First-principles data

- C12H10CdN2O8 in P2/c: r²SCAN+rVV10 shifted to the HSE06 gap RI (long-wavelength limit) 1.83, clamped-ion dielectric permittivity ε(∞) 3.34, index of refraction at 589 nm 1.89, optical birefringence (λ → ∞) 0.308, birefringence value (Δn) at λ = 589 nm 0.355, V-number 15
- Li2NiTiO4 in P2/m: r²SCAN+U shifted to the HSE06 gap RI (long-wavelength limit) 2.09, clamped-ion dielectric permittivity ε(∞) 4.36, index of refraction at 589 nm 2.15, optical birefringence (λ → ∞) 0.218, birefringence value (Δn) at λ = 589 nm 0.258, V-number 22
- rhombohedral BaBi2US6 in R-3, rhombohedral: r²SCAN+rVV10 shifted to the HSE06 gap RI (long-wavelength limit) 2.40, clamped-ion dielectric permittivity ε(∞) 5.75, index of refraction at 589 nm 2.54, optical birefringence (λ → ∞) 0.050, birefringence value (Δn) at λ = 589 nm 0.078, direct absorption edge (α = 1 μm⁻¹) 2.56 eV
- full-Heusler Ru2TiGe: r²SCAN shifted to the HSE06 gap RI (long-wavelength limit) 4.90, clamped-ion dielectric permittivity ε(∞) 24.0, index of refraction at 589 nm 6.09, direct absorption edge (α = 1 μm⁻¹) 0.92 eV, calculated absorption onset relative to the band gap 0.22 eV, direct absorption edge (α = 10 μm⁻¹) 1.86 eV
- cubic Rb2PbMgCl6 in Fm-3m, cubic: r²SCAN shifted to the HSE06 gap with spin–orbit coupling RI (long-wavelength limit) 1.77, clamped-ion dielectric permittivity ε(∞) 3.15, index of refraction at 589 nm 1.82, V-number 25, direct absorption edge (α = 1 μm⁻¹) 4.62 eV, calculated absorption onset relative to the band gap 0.43 eV
- KRaCuF6 in P312: r²SCAN shifted to the HSE06 gap RI (long-wavelength limit) 1.52, clamped-ion dielectric permittivity ε(∞) 2.30, index of refraction at 589 nm 1.54, optical birefringence (λ → ∞) 0.001, birefringence value (Δn) at λ = 589 nm 0.001, V-number 28
- orthorhombic Y3O2(SeO3)2Cl in Pnma, orthorhombic: r²SCAN shifted to the HSE06 gap RI (long-wavelength limit) 1.85, clamped-ion dielectric permittivity ε(∞) 3.43, index of refraction at 589 nm 1.88, optical birefringence (λ → ∞) 0.031, birefringence value (Δn) at λ = 589 nm 0.034, V-number 43
- tetragonal Sr2MnTe2F2 in P-4m2, tetragonal: r²SCAN shifted to the HSE06 gap RI (long-wavelength limit) 2.24, clamped-ion dielectric permittivity ε(∞) 5.02, index of refraction at 589 nm 2.39, optical birefringence (λ → ∞) 0.098, birefringence value (Δn) at λ = 589 nm 0.155, V-number 9.4
- monoclinic Cs3Au2Br11 in P21/c, monoclinic: r²SCAN+rVV10 shifted to the HSE06 gap RI (long-wavelength limit) 2.15, clamped-ion dielectric permittivity ε(∞) 4.61, index of refraction at 589 nm 2.43, optical birefringence (λ → ∞) 0.125, birefringence value (Δn) at λ = 589 nm 0.137, direct absorption edge (α = 1 μm⁻¹) 2.30 eV
- monoclinic PTO (PbTiO3) in C2/c, monoclinic: r²SCAN shifted to the HSE06 gap RI (long-wavelength limit) 2.20, clamped-ion dielectric permittivity ε(∞) 4.85, index of refraction at 589 nm 2.29, optical birefringence (λ → ∞) 0.123, birefringence value (Δn) at λ = 589 nm 0.144, V-number 19 [expt.: PbTiO3 (P4mm): electronic permittivity = 6.25; PbTiO3 (tetragonal, P4mm): refractive index = 2.75 (at 589 nm)]
- tetragonal (NH4)2VO(P2O7) in P4bm, tetragonal: r²SCAN+U+rVV10 shifted to the HSE06 gap RI (long-wavelength limit) 1.62, clamped-ion dielectric permittivity ε(∞) 2.63, index of refraction at 589 nm 1.64, optical birefringence (λ → ∞) 0.086, birefringence value (Δn) at λ = 589 nm 0.090, V-number 60
- cubic ordered Rb0.25Li0.75PaO3 in Im-3, cubic: r²SCAN shifted to the HSE06 gap with spin–orbit coupling RI (long-wavelength limit) 1.98, clamped-ion dielectric permittivity ε(∞) 3.92, index of refraction at 589 nm 2.02, V-number 37, direct absorption edge (α = 1 μm⁻¹) 4.91 eV, calculated absorption onset relative to the band gap 0.37 eV